Simulation summary

monoclinic SnGe₂Si₃N₈ in #5, +1% biaxial strain in the (001) plane; SevenNet-l3i5 (machine-learned potential); strain energy Es: 2.769 meV per atom; ⟨σ∥⟩ (tension positive): 3.875 GPa
WMoS2Se2, sheet, +3.2% uniaxial strain along a shortest lattice vector, other dimensions held; PBE; strain energy Es: 10.86 meV per atom; uniaxial membrane stress (negative in compression): 3.569 N/m
trigonal Al₂GaPAs₂ in #156, +2.25% biaxial strain in the (0001) plane, other dimensions held; GFN1-xTB (tight binding); strain energy Es: 10.49 meV per atom; ⟨σ∥⟩ (tension positive): 3.096 GPa
T-CuLa₂O₄ in #139, +3% biaxial strain in the (001) plane, other dimensions held; PBE; strain energy Es: 21.34 meV per atom; ⟨σ∥⟩ (tension positive): 7.945 GPa
monoclinic SnGe₄SSe₄ in #12, +1% biaxial strain in the (001) plane; PBEsol; strain energy Es: 1.695 meV per atom; ⟨σ∥⟩ (tension positive): 1.306 GPa
PtH4 in I41md, +2% biaxial strain in the (001) plane, other dimensions held; PET-OMAD-S (machine-learned potential); strain energy Es: 2.314 meV per atom; ⟨σ∥⟩ (tension positive): 2.215 GPa
orthorhombic Sn₂Ag₃Pd₃ in #25, +2% biaxial strain in the (001) plane; MACE-MPA-0 (machine-learned potential); strain energy Es: 4.647 meV per atom; ⟨σ∥⟩ (tension positive): 2.009 GPa
monoclinic Bi₂Sn₂Ni₃ in #12, -1% biaxial strain in the (010) plane; PBEsol; strain energy Es: 1.562 meV per atom; ⟨σ∥⟩ (tension positive): -1.373 GPa
monoclinic PtZrS₄ in #12, -1.6% uniaxial strain along [001]; PET-OMAD-S+D3(BJ) (machine-learned potential); strain energy Es: 1.521 meV per atom; stress along the uniaxial loading direction (positive for tension): -1.546 GPa
Ta3Ge2Si4 in C2, +2% uniaxial strain along [100]; PET-OMat-S (machine-learned potential); strain energy Es: 5.251 meV per atom; stress along the uniaxial loading direction (positive for tension): 5.285 GPa
TiSiC2 in P3m1, +4.5% uniaxial strain along [1-100], other dimensions held; PBE; strain energy Es: 22.42 meV per atom; stress along the uniaxial loading direction (positive for tension): 13.64 GPa
trigonal W₂SSeTe₂ in #156, +3% biaxial strain in the (0001) plane; LDA; strain energy Es: 24.01 meV per atom; ⟨σ∥⟩ (tension positive): 5.886 GPa
tetragonal ScPO₄ in #82, +0.8% biaxial strain in the (001) plane; PET-OMAD-S (machine-learned potential); strain energy Es: 0.431 meV per atom; ⟨σ∥⟩ (tension positive): 0.386 GPa
monoclinic BiSb₃Se₂Te₄ in #8, +0.75% uniaxial strain along [010]; rev-vdW-DF2; strain energy Es: 0.323 meV per atom; stress along the uniaxial loading direction (positive for tension): 0.383 GPa
Ta5Nb2Ru7 in P4/mmm, +4.5% biaxial strain in the (001) plane; PBEsol (remark: doubtful); strain energy Es: 39.52 meV per atom
monoclinic Ni₂PdRuSi₄ in #6, +2.25% uniaxial strain along [010]; PET-OMAD-S (machine-learned potential); strain energy Es: 1.703 meV per atom; stress along the uniaxial loading direction (positive for tension): 1.728 GPa
HfZr3O8 in P-4m2, +1.6% biaxial strain in the (001) plane, other dimensions held; PW91; strain energy Es: 10.14 meV per atom; ⟨σ∥⟩ (tension positive): 8.525 GPa
hexagonal RhHfGe in #189, +1% biaxial strain in the (0001) plane; PBEsol (remark: doubtful); strain energy Es: 1.838 meV per atom
rhombohedral Hg₄SeTe₃ in #160, +1% uniaxial strain along [0001]; AM05; strain energy Es: 0.562 meV per atom; stress along the uniaxial loading direction (positive for tension): 0.570 GPa
rhombohedral Ir₂Co₃Si₁₀ in #166, -2.4% biaxial strain in the (010) plane, other dimensions held; PET-OMat-S (machine-learned potential); strain energy Es: 18.42 meV per atom; ⟨σ∥⟩ (tension positive): -9.767 GPa
trigonal Ni₃Y₂LuSb₃ in #156, +2% uniaxial strain along [11-20], other dimensions held; PET-MAD-S 1.6+D3(BJ) (machine-learned potential); strain energy Es: 4.244 meV per atom; stress along the uniaxial loading direction (positive for tension): 3.291 GPa
A15 IrTi₃, -3% biaxial strain in the (111) plane; MACE-MPA-0 (machine-learned potential); strain energy Es: 20.30 meV per atom; ⟨σ∥⟩ (tension positive): -7.571 GPa
Fe5CoB6 in Amm2, +3.6% biaxial strain in the (100) plane, other dimensions held; PBE (remark: doubtful); strain energy Es: 31.71 meV per atom
brookite (TiO₂), -1.5% uniaxial strain along [010]; GFN1-xTB (tight binding); strain energy Es: 1.252 meV per atom; stress along the uniaxial loading direction (positive for tension): -2.762 GPa
cubic Rb₂SiF₆, -0.5% uniaxial strain along [001]; r²SCAN; strain energy Es: 0.034 meV per atom; stress along the uniaxial loading direction (positive for tension): -0.118 GPa
orthorhombic ZrHfO₄ in #59, +1% uniaxial strain along [100]; PBE; strain energy Es: 0.673 meV per atom; stress along the uniaxial loading direction (positive for tension): 2.064 GPa
tetragonal ZnMgO₂ in #115, +1.8% shear strain between [100] and [001]; PET-OMAD-S (machine-learned potential); strain energy Es: 0.787 meV per atom; shearing stress (τ): 1.176 GPa
cubic PbInLi₂ in #225, +1% biaxial strain in the (001) plane; r²SCAN; strain energy Es: 0.539 meV per atom; ⟨σ∥⟩ (tension positive): 0.432 GPa
orthorhombic TiZr₃O₈ in #21, -2.25% biaxial strain in the (100) plane; MACE-MPA-0 (machine-learned potential); strain energy Es: 8.428 meV per atom; ⟨σ∥⟩ (tension positive): -4.291 GPa
trigonal CuScTe₂ in #156, -1% uniaxial strain along [11-20]; PET-OMat-S+D3(BJ) (machine-learned potential); strain energy Es: 0.490 meV per atom; stress along the uniaxial loading direction (positive for tension): -0.621 GPa
CaPbTi2O6 in Pmm2, -0.75% uniaxial strain along [010]; CHGNet 0.3.0 (machine-learned potential) (remark: doubtful: it relaxed to a cell whose proportions differ from the given one's by over 8%); strain energy Es: 0.214 meV per atom; stress along the uniaxial loading direction (positive for tension): -0.580 GPa
hexagonal Mg₂Li in #194, +1% uniaxial strain along [0001]; PBE; strain energy Es: 0.281 meV per atom; stress along the uniaxial loading direction (positive for tension): 0.630 GPa